First-principles data

| Crystal | Space group | Functional | Theoretical bandgap [eV] |
|---|---|---|---|
| Zn3ZrS5 | No. 194 | r2SCAN+rVV10 | 0.0 |